We ran PBEsol on orthorhombic InAl3P4 (Pmm2, No. 25) and found that its bulk modulus is 81 GPa. As measured, Hf3AlN (phase not stated) has a bulk modulus of 149 GPa (ceramic). We ran PBEsol on orthorhombic Hf3AlN (Cmcm, No. 63) and found that its bulk modulus is 161 GPa. When Sr2AsCl (R-3m) is calculated with LDA, the bulk modulus is 37 GPa. We ran r2SCAN on Hf2Co3Al (P63/mmc) and found that its bulk modulus is 185 GPa. When monoclinic AcLaTl2Te4 (P2/m, No. 10) is calculated with r2SCAN, the bulk modulus is 29 GPa. We ran PBEsol on orthorhombic Cd4ZnSe2Te3 (Imm2, No. 44) and found that its bulk modulus is 47 GPa. We ran PET-OMat-S (machine-learned potential) on In5P4As (I-4) and found that its bulk modulus is 56 GPa. We ran PET-OMAD-S (machine-learned potential) on monoclinic TiTaSe4 (C2/m, No. 12) and found that its bulk modulus is 50 GPa. We ran EAM (force field) on rhombohedral Ta5Mo2 (R-3m, No. 166) and found that its bulk modulus is 207 GPa. When rhombohedral Sc3Pt4In (R-3m, No. 166) is calculated with PET-OMat-S (machine-learned potential), the bulk modulus is 131 GPa. We ran PBEsol on VWMoRu (F-43m) and found that its bulk modulus is 287 GPa. We ran PET-MAD-S 1.6 (machine-learned potential) on orthorhombic GaAl4PSb4 (Imm2, No. 44) and found that its bulk modulus is 54 GPa. When hexagonal calcium ruthenium trioxide (CaRuO3) (P6322, No. 182) is calculated with PBEsol, the bulk modulus is 117 GPa. We ran PET-OMat-S (machine-learned potential) on tetragonal MgCu2Zn4 (I4/mmm, No. 139) and found that its bulk modulus is 88 GPa. We ran PBEsol on hexagonal ZrNiCuAl (P-6m2, No. 187) and found that its bulk modulus is 151 GPa. When rhombohedral La2AsBi (R-3m, No. 166) is calculated with PET-OMat-S (machine-learned potential), the bulk modulus is 53 GPa. We ran PET-MAD-S 1.6 (machine-learned potential) on orthorhombic Pb2SSe (Fmmm, No. 69) and found that its bulk modulus is 52 GPa. We ran PET-OMat-S (machine-learned potential) on triclinic MgCd2Te2Se (P1, No. 1) and found that its bulk modulus is 37 GPa. We ran PET-MAD-S 1.6 (machine-learned potential) on tetragonal SnPb7S2Se4Te2 (I4/mmm, No. 139) and found that its bulk modulus is 45 GPa. We ran SevenNet-l3i5 (machine-learned potential) on monoclinic Mg5Pt2 (C2/c, No. 15) and found that its bulk modulus is 56 GPa. When orthorhombic Al5AsTe2Se2 (Immm, No. 71) is calculated with PBEsol, the bulk modulus is 65 GPa. When monoclinic Ba2Sr6Ca (C2/m, No. 12) is calculated with MACE-MPA-0 (machine-learned potential), the bulk modulus is 13 GPa. We ran HSE06 on tetragonal Y4InSe3 (I4/mmm, No. 139) and found that its bulk modulus is 70 GPa. When rhombohedral Zr2Ti4NbN7 (R-3m, No. 166) is calculated with PBEsol, the bulk modulus is 291 GPa. When rhombohedral MgNi4Ga3 (R-3m, No. 166) is calculated with SevenNet-l3i5 (machine-learned potential), the bulk modulus is 137 GPa. When tetragonal HfSnTe2 (P4mm, No. 99) is calculated with r2SCAN+rVV10, the bulk modulus is 44 GPa. When tetragonal La4FeCo3Sn4N4 (I-42m, No. 121) is calculated with MACE-MPA-0 (machine-learned potential), the bulk modulus is 96 GPa. We ran r2SCAN on orthorhombic Ba2AuAs (Immm, No. 71) and found that its bulk modulus is 39 GPa. When trigonal barium nitride hydride (Ba2NH) (P-3m1, No. 164) is calculated with PBEsol, the bulk modulus is 34 GPa. We ran MACE-MPA-0 (machine-learned potential) on rhombohedral silver(I) arsenate (Ag3AsO4) (R3c, No. 161) and found that its bulk modulus is 56 GPa. When monoclinic MgAg2SiTeS3 (Cm, No. 8) is calculated with PBEsol, the bulk modulus is 56 GPa. We ran HSE06 on orthorhombic MgSiSbAs (I212121, No. 24) and found that its bulk modulus is 55 GPa.